Computed values

orthorhombic IrNi₂Sr (Pmmn) by DFT-r2SCAN -> average net Bader charge per Sr atom 1.40 e, average net Bader charge per Ni atom -0.21 e, average net Bader charge per Ir atom -0.97 e
tetragonal TcRb₂BrCl₅ (I4mm) by r2SCAN+rVV10 -> mean Tc spin moment together with the spin it induces in its surroundings 3 μ_B
V7Al (Cmmm) by DFT-r2SCAN -> 400–700 nm absorption cross section per volume of a sphere in water in the small-particle limit 11 μm²/μm³, 700–1350 nm absorption cross section per volume of a sphere in water in the small-particle limit 4.0 μm²/μm³
hexagonal PtCa₂Si₃ (P6/mmm) by DFT-r2SCAN -> imaginary part of the dielectric constant due to interband transitions at 0.5 eV 28, imaginary part of the dielectric constant due to interband transitions at 0.75 eV 32, imaginary part of the dielectric constant due to interband transitions at 1 eV 13, imaginary part of the dielectric constant due to interband transitions at 1.25 eV 11, imaginary part of the dielectric constant due to interband transitions at 1.5 eV 8.0, imaginary part of the dielectric constant due to interband transitions at 2 eV 9.3
monoclinic CdRbPO₄ (P2₁/m) by DFT-r2SCAN -> Rb 4p orbital occupancy per atom 6.0, occupied Rb 4p band centre relative to the VBM -8.76 eV, Cd 4d orbital occupancy per atom 10, occupied Cd 4d band centre relative to the VBM -6.30 eV, P 3p orbital occupancy per atom 1.1, occupied P 3p band centre relative to the VBM -4.55 eV
monoclinic AlPtSe₄ (P2/m) by r2SCAN+rVV10 -> ρ × λ (worst axis) 290 ×10⁻¹⁶ Ω m²
K3CdCl5 (I4/mcm) by r2SCAN+rVV10 -> cell volume per atom 27.9 A^3/atom
Ba2SiP4 (Pnma) by r2SCAN+rVV10 -> electron density-of-states effective mass 2.0 m0, 300 K effective density of conduction-band states NC 7.1e+19 cm^-3, spacing of the two lowest CBs 0.00 eV, hole effective mass mp* 1.3 m0, m*_DOS,h 2.2 m0, valence band effective density of states Nv at 300 K 8e+19 cm^-3
Magnéli phase Ti₇O₁₃ by r2SCAN+U -> band gap pressure coefficient -20.4 meV/GPa, computed volume deformation potential of the band gap aV 3.97 eV, normalized volume derivative of the magnetic moment, (V/M)(dM/dV) 0.26, modulus of hydrostatic compression 194 GPa
cubic InPdIrHf (F4̄3m) by DFT-r2SCAN -> Re(ε) at 633 nm 3.4, Im(ε) at 633 nm 9.1
trigonal Al₄ZrC₄ (P3̄m1) by DFT-r2SCAN -> Zr 4d orbital occupancy per atom 2.7, Al 3p orbital occupancy per atom 1.5, C 2p orbital occupancy per atom 3.8, centroid of the occupied C 2p PDOS (EF = 0) -2.82 eV
orthorhombic Al₄Pd₄Ca₃ (Immm) by DFT-r2SCAN -> reflectance dip wavelength 410 nm, reflectivity at the dip wavelength 42 %
Sm2Mn12P7 (P-6) by DFT-r2SCAN (remark: metallic, and in good metals electrons carry most of the heat) -> B/G 1.18, longitudinal sound velocity 5.41 km/s, transverse sound velocity 3.41 km/s, average sound velocity 3.75 km/s, Debye temperature 459 K, minimum lattice contribution to the thermal conductivity 1.1 W/(m·K)
monoclinic Pd₅B₂ (C2/c) by DFT-r2SCAN -> average net Bader charge per Pd atom -0.08 e, average net Bader charge per B atom 0.19 e
hexagonal Al₆Ga₂Co (P6̄2m) by DFT-r2SCAN -> Co-3d N(EF) per eV per Co atom 0.38, Ga-4s N(EF) per eV per Ga atom 0.020, Ga-4p N(EF) per eV per Ga atom 0.21, Al-3p N(EF) per eV per Al atom 0.17
rhombohedral Sn₂AgLiBr₆ (R3) by r2SCAN+rVV10 shifted to the HSE06 gap -> refractive index for 589 nm light polarised normal to the c axis 2.33, refractive index n in the crystallographic c direction at λ = 589 nm 2.28
orthorhombic Cu₄Mg₄La₃ (Immm) by DFT-r2SCAN -> imaginary part of the dielectric constant due to interband transitions at 3 eV 7.2, imaginary part of the dielectric constant due to interband transitions at 5 eV 5.7
HfTiSi (P4/nmm) by DFT-r2SCAN -> total magnetic moment per atom 0.00 μB per atom
cubic Zn₂Ni₆Sc₃ (Im3̄m) by DFT-r2SCAN -> Sc-3d N(EF) per eV per Sc atom 0.58, Ni-3d N(EF) per eV per Ni atom 0.33, Zn-3d N(EF) per eV per Zn atom 0.010
trigonal SmNdO₂Se (P3m1) by DFT-HSE06 (remark: 4f levels left out) -> computed energy gap 3.13 eV
CaFe2O4-type Er₂BaO₄ by DFT-r2SCAN -> mean Ba Bader volume 21.9 Å3, mean Er Bader volume 12.8 Å3, mean O Bader volume 14.6 Å3
trigonal PuMg₂Cs₃Cl₉ (P3̄m1) by r2SCAN+rVV10 -> me* 0.43 m0
LiZnN (F-43m) by DFT-r2SCAN -> me* 0.16 m0
La3MgAlTe7 (P63) by r2SCAN+rVV10 -> in-plane (ab) hole effective mass 1.1 m0, c-axis hole effective mass 0.54 m0